transition-state theory with Eckart tunneling on r²SCAN-D4//ωB97X-D3(BJ) gives the gas-phase silylation W(CH3)6 + Si2H6 → W(SiH3)(CH3)5 + SiH3CH3 (remark: not checked against measurements; part of the path wasn't followed, so the barrier may be higher) a log10 rate constant (cm3 molecule-1 s-1, 100 °C, high-P limit) of -37.7, a log10 rate constant (cm3 molecule-1 s-1, 200 °C, high-P limit) of -33.3, a log10 rate constant (cm3 molecule-1 s-1, 300 °C, high-P limit) of -30.5 and a log10 rate constant (cm3 molecule-1 s-1, 400 °C, high-P limit) of -28.5. transition-state theory with Eckart tunneling on PW6B95-D3(BJ)//ωB97X-D3(BJ) gives the reaction of WO2(NH2)Cl with NH3 to form WO2(NH2)2 and HCl in the gas phase (remark: the same calculation in ωB97M-V missed its lab check on rates) a log10 rate constant (cm3 molecule-1 s-1, 100 °C, high-P limit) of -22.2, a log10 rate constant (cm3 molecule-1 s-1, 200 °C, high-P limit) of -20.4, a log10 rate constant (cm3 molecule-1 s-1, 300 °C, high-P limit) of -19.1 and a log10 rate constant (cm3 molecule-1 s-1, 400 °C, high-P limit) of -18.2. transition-state theory with Eckart tunneling on PW6B95-D3(BJ)//ωB97X-D3(BJ) predicts that the gas-phase ligand exchange Cu(acac)2 + Al(CH3)3 → Cu(acac)(CH3) + Al(acac)(CH3)2 (acac: acetylacetonate) (remark: not checked against measurements; overstated, as the saddle lies below the reactants) has a log10 rate constant (cm3 molecule-1 s-1, 100 °C, high-P limit) of -15.1, a log10 rate constant (cm3 molecule-1 s-1, 200 °C, high-P limit) of -15.3, a log10 rate constant (cm3 molecule-1 s-1, 300 °C, high-P limit) of -15.3 and a log10 rate constant (cm3 molecule-1 s-1, 400 °C, high-P limit) of -15.3. transition-state theory with Eckart tunneling on r²SCAN-D4//ωB97X-D3(BJ) predicts that the gas-phase reaction of Pt(CH3)2(CO) with CH3CH2I giving the oxidative-addition product Pt(C2H5)(CH3)2I(CO) (remark: the same calculation in ωB97M-V missed its lab check on rates; may be far slower at low pressure; backside and radical paths weren't searched) has a log10 rate constant (cm3 molecule-1 s-1, 100 °C, high-P limit) of -18.9, a log10 rate constant (cm3 molecule-1 s-1, 200 °C, high-P limit) of -18.2, a log10 rate constant (cm3 molecule-1 s-1, 300 °C, high-P limit) of -17.7 and a log10 rate constant (cm3 molecule-1 s-1, 400 °C, high-P limit) of -17.3. transition-state theory with Eckart tunneling on ωB97M-V//ωB97X-D3(BJ) predicts that the gas-phase ligand exchange Cu(hfac)(vtms) + BH3 → CuH(vtms) + BH2OC(CF3)(CHC(CF3)(O)) (hfac: hexafluoroacetylacetonate, vtms: vinyltrimethylsilane, SiC5H12) (remark: not checked against measurements; overstated, as the saddle lies below the reactants) has a log10 rate constant (cm3 molecule-1 s-1, 100 °C, high-P limit) of -10.6, a log10 rate constant (cm3 molecule-1 s-1, 200 °C, high-P limit) of -9.9, a log10 rate constant (cm3 molecule-1 s-1, 300 °C, high-P limit) of -10.0 and a log10 rate constant (cm3 molecule-1 s-1, 400 °C, high-P limit) of -10.5. transition-state theory with Eckart tunneling on CCSD(T)//ωB97X-D3(BJ) predicts that the reaction of AlFI2 with HI to form AlI3 and HF in the gas phase (remark: the same calculation in ωB97M-V missed its lab check on rates; its basis overbinds saddles with such heavy atoms, so the barrier is probably too low) has a log10 rate constant (cm3 molecule-1 s-1, 100 °C, high-P limit) of -15.5, a log10 rate constant (cm3 molecule-1 s-1, 200 °C, high-P limit) of -15.1, a log10 rate constant (cm3 molecule-1 s-1, 300 °C, high-P limit) of -14.8 and a log10 rate constant (cm3 molecule-1 s-1, 400 °C, high-P limit) of -14.6. transition-state theory with Eckart tunneling on r²SCAN-D4//ωB97X-D3(BJ) predicts that the reaction of Ga(CH3)3 with CH3CH2OH to form Ga(CH3CH2O)(CH3)2 and CH4 in the gas phase (remark: the same calculation in ωB97M-V missed its lab check on rates) has a log10 rate constant (cm3 molecule-1 s-1, 100 °C, high-P limit) of -16.4, a log10 rate constant (cm3 molecule-1 s-1, 200 °C, high-P limit) of -16.0, a log10 rate constant (cm3 molecule-1 s-1, 300 °C, high-P limit) of -15.7 and a log10 rate constant (cm3 molecule-1 s-1, 400 °C, high-P limit) of -15.5. transition-state theory with Eckart tunneling on ωB97M-V//ωB97X-D3(BJ) gives the gas-phase protolysis Rh(EtCp)(CO)2 + HBr → RhBr(CO)2 + EtCpH (EtCpH: 1-ethylcyclopentadiene) (remark: this method missed its lab check on rates) a log10 rate constant (cm3 molecule-1 s-1, 100 °C, high-P limit) of -25.6, a log10 rate constant (cm3 molecule-1 s-1, 200 °C, high-P limit) of -23.1, a log10 rate constant (cm3 molecule-1 s-1, 300 °C, high-P limit) of -21.4 and a log10 rate constant (cm3 molecule-1 s-1, 400 °C, high-P limit) of -20.2. transition-state theory with Eckart tunneling on PBE0-D3(BJ)//ωB97X-D3(BJ) gives the gas-phase reaction MoH2Cp2 + Si(OH)(NH2)3 → MoH2(OSi(NH2)3)Cp + CpH (second reactant: a molecular model of a silanol on nitride; surface modeled: silicon nitride) (remark: not checked against measurements; another of the model's groups binds in the highest saddle, which may lie too low; part of the path wasn't followed, so the barrier may be higher) a log10 rate constant (cm3 molecule-1 s-1, 100 °C, high-P limit) of -36.6, a log10 rate constant (cm3 molecule-1 s-1, 200 °C, high-P limit) of -32.3, a log10 rate constant (cm3 molecule-1 s-1, 300 °C, high-P limit) of -29.5 and a log10 rate constant (cm3 molecule-1 s-1, 400 °C, high-P limit) of -27.5. transition-state theory with Eckart tunneling on r²SCAN-D4//ωB97X-D3(BJ) gives the reaction of SiBr2F2 with HF to form SiBrF3 and HBr in the gas phase (remark: the same calculation in ωB97M-V missed its lab check on rates) a log10 rate constant (cm3 molecule-1 s-1, 100 °C, high-P limit) of -25.9, a log10 rate constant (cm3 molecule-1 s-1, 200 °C, high-P limit) of -23.2, a log10 rate constant (cm3 molecule-1 s-1, 300 °C, high-P limit) of -21.4 and a log10 rate constant (cm3 molecule-1 s-1, 400 °C, high-P limit) of -20.1. transition-state theory with Eckart tunneling on ωB97M-V//ωB97X-D3(BJ) predicts that the gas-phase ligand exchange WH2Cp2 + SiH3N(CH3)2 → WH(N(CH3)2)Cp2 + SiH4 (remark: not checked against measurements; part of the path wasn't followed, so the barrier may be higher) has a log10 rate constant (cm3 molecule-1 s-1, 100 °C, high-P limit) of -50.3, a log10 rate constant (cm3 molecule-1 s-1, 200 °C, high-P limit) of -43.1, a log10 rate constant (cm3 molecule-1 s-1, 300 °C, high-P limit) of -38.4 and a log10 rate constant (cm3 molecule-1 s-1, 400 °C, high-P limit) of -35.1. transition-state theory with Eckart tunneling on PW6B95-D3(BJ)//ωB97X-D3(BJ) predicts that the gas-phase reaction of VOCl3 with HN(CH3)2 giving VO(N(CH3)2)Cl2 and HCl (remark: the same calculation in ωB97M-V missed its lab check on rates) has a log10 rate constant (cm3 molecule-1 s-1, 100 °C, high-P limit) of -20.0, a log10 rate constant (cm3 molecule-1 s-1, 200 °C, high-P limit) of -18.8, a log10 rate constant (cm3 molecule-1 s-1, 300 °C, high-P limit) of -18.0 and a log10 rate constant (cm3 molecule-1 s-1, 400 °C, high-P limit) of -17.4. transition-state theory with Eckart tunneling on PW6B95-D3(BJ)//ωB97X-D3(BJ) predicts that the reaction of GaHF2 with H2 to form GaH2F and HF in the gas phase (remark: the same calculation in ωB97M-V missed its lab check on rates) has a log10 rate constant (cm3 molecule-1 s-1, 100 °C, high-P limit) of -26.4, a log10 rate constant (cm3 molecule-1 s-1, 200 °C, high-P limit) of -23.3, a log10 rate constant (cm3 molecule-1 s-1, 300 °C, high-P limit) of -21.2 and a log10 rate constant (cm3 molecule-1 s-1, 400 °C, high-P limit) of -19.8. transition-state theory with Eckart tunneling on PBE0-D3(BJ)//ωB97X-D3(BJ) predicts that the reaction of Ta(CH3)(NH2)2Cl2 with NH3 to form Ta(NH2)3Cl2 and CH4 in the gas phase (remark: the same calculation in ωB97M-V missed its lab check on rates) has a log10 rate constant (cm3 molecule-1 s-1, 100 °C, high-P limit) of -18.9, a log10 rate constant (cm3 molecule-1 s-1, 200 °C, high-P limit) of -18.1, a log10 rate constant (cm3 molecule-1 s-1, 300 °C, high-P limit) of -17.5 and a log10 rate constant (cm3 molecule-1 s-1, 400 °C, high-P limit) of -17.0. transition-state theory with Eckart tunneling on r²SCAN-D4//ωB97X-D3(BJ) gives gas-phase abstraction from Ga(C2H5)3 by CH3 to form Ga(C2H4)(C2H5)2 and CH4 a log10 rate constant (cm3 molecule-1 s-1, 100 °C, high-P limit) of -16.8, a log10 rate constant (cm3 molecule-1 s-1, 200 °C, high-P limit) of -16.1, a log10 rate constant (cm3 molecule-1 s-1, 300 °C, high-P limit) of -15.6 and a log10 rate constant (cm3 molecule-1 s-1, 400 °C, high-P limit) of -15.1. transition-state theory with Eckart tunneling on ωB97M-V//ωB97X-D3(BJ) gives the reaction of In(CH3)3 with HBr to form In(CH3)2Br and CH4 in the gas phase (remark: this method missed its lab check on rates) a log10 rate constant (cm3 molecule-1 s-1, 100 °C, high-P limit) of -14.7, a log10 rate constant (cm3 molecule-1 s-1, 200 °C, high-P limit) of -14.4, a log10 rate constant (cm3 molecule-1 s-1, 300 °C, high-P limit) of -14.2 and a log10 rate constant (cm3 molecule-1 s-1, 400 °C, high-P limit) of -14.0.